First-principles data

Compound, Space group, Functional, Result
BCuSe2, C2/m, r2SCAN, elastic constant C46 0.2 GPa
C12H12BiBr3N2, P-1, r2SCAN+rVV10, elastic constant C24 -2.7 GPa; elastic constant C25 -1.8 GPa; elastic constant C26 20.5 GPa; elastic constant C34 -0.1 GPa; elastic constant C35 0.5 GPa; elastic constant C36 -2.6 GPa